Simulation summary

- H6 Mg2 Ru1 (Fm-3m), -2% [111] uniaxial strain: HSE lattice parameter along the a axis 6.554 Å, ρ 3.675 g/cm^3, mean distance to the closest neighbouring atom 1.807 Å, minimum first-shell distance around Ru 1.667 Å, distance from Ru to its farthest first-shell neighbor 1.667 Å, average transverse strain 0.470 %
- beta-cristobalite silicon(IV) oxide (Fd-3m), +1.5% [111] uniaxial strain: r²SCAN lattice parameter along the a axis 7.421 Å, ρ 1.954 g/cm^3, mean distance to the closest neighbouring atom 1.606 Å, minimum first-shell distance around O 1.604 Å, distance from O to its farthest first-shell neighbor 1.614 Å, average transverse strain -0.396 %; vs observed: unstrained SiO2 (high-cristobalite, Fd-3m): a = 7.14 Å (high-temperature cubic form); unstrained SiO2 (β-cristobalite, Fd-3m): density 2.2 g/cm³ (high-temperature form)
- Cr3MnSe8 (R-3m), -1.5% biaxial strain in the (0001) plane: rev-vdW-DF2 lattice parameter along the a axis 6.819 Å, lattice parameter c 18.11 Å, ρ 5.756 g/cm^3, mean distance to the closest neighbouring atom 2.464 Å, minimum first-shell distance around Se 2.460 Å, distance from Se to its farthest first-shell neighbor 2.475 Å
- PdNb2Se6 (C2/m), +1.5% biaxial strain in the (100) plane: r2SCAN+D3(BJ) lattice parameter along the a axis 13.26 Å, b-axis length 3.591 Å, lattice parameter c 8.745 Å, ρ 6.372 g/cm^3, mean distance to the closest neighbouring atom 2.548 Å, minimum first-shell distance around Nb 2.581 Å
- Cu2 Ga1 In1 S4 (I-42m): HSE lattice parameter along the a axis 5.451 Å, lattice parameter c 10.93 Å, ρ 4.499 g/cm^3, mean distance to the closest neighbouring atom 2.333 Å, minimum first-shell distance around Cu 2.336 Å, distance from Cu to its farthest first-shell neighbor 2.336 Å
- Al1 As3 Ga2 (Cmc21), -0.5% [100] uniaxial strain: HSE lattice parameter along the a axis 3.985 Å, b-axis length 20.82 Å, lattice parameter c 6.592 Å, ρ 4.751 g/cm^3, mean distance to the closest neighbouring atom 2.450 Å, minimum first-shell distance around As 2.447 Å
- CZGeS (Ama2): r²SCAN lattice parameter along the a axis 7.511 Å, b-axis length 7.505 Å, lattice parameter c 10.52 Å, ρ 4.405 g/cm^3, mean distance to the closest neighbouring atom 2.264 Å; vs observed: Cu2ZnGeS4 (orthorhombic wurtz-stannite, Pmn21): density 4.35 g/cm³ (calculated from X-ray cell)
- ordered In0.25Sc0.75N (R3m), ε_biax = +2.4% in the (0001) plane: r²SCAN lattice parameter along the a axis 3.565 Å, lattice parameter c 33.24 Å, ρ 4.163 g/cm^3, mean distance to the closest neighbouring atom 2.115 Å, minimum first-shell distance around N 2.091 Å, distance from N to its farthest first-shell neighbor 2.185 Å
- Cd2 Cs2 Cu2 S1 Se3 (Cm), +0.75% [100] uniaxial strain: HSE lattice parameter along the a axis 14.77 Å, b-axis length 6.764 Å, lattice parameter c 6.074 Å, ρ 4.853 g/cm^3, mean distance to the closest neighbouring atom 2.588 Å, minimum first-shell distance around Cd 2.590 Å
- Al1 Au1 O6 Ti2 (P4/mmm), 9 GPa: r²SCAN lattice parameter along the a axis 3.752 Å, lattice parameter c 7.482 Å, ρ 6.555 g/cm^3, mean distance to the closest neighbouring atom 1.999 Å, minimum first-shell distance around Al 2.360 Å, distance from Al to its farthest first-shell neighbor 2.653 Å
- Hg4 S3 Te3 Zn2 (P3m1), 3 GPa: r²SCAN lattice parameter along the a axis 4.237 Å, lattice parameter c 20.78 Å, ρ 7.259 g/cm^3, mean distance to the closest neighbouring atom 2.482 Å
- Fe1 La1 Ru1 Si2 (I-4m2): r²SCAN lattice parameter along the a axis 4.138 Å, lattice parameter c 9.994 Å, ρ 6.830 g/cm^3, mean distance to the closest neighbouring atom 2.509 Å